First-principles data

Calculations on RaSSrTe in R3m with DFT (r2SCAN) yield an electron effective mass m* of 0.42 mₑ.